DFT results

Compound	Space group	Case	Method	Surface energy [J/m²]
(1 0 0)-oriented KCaAs surface	P4/nmm	12.7 Å film	r2SCAN	0.5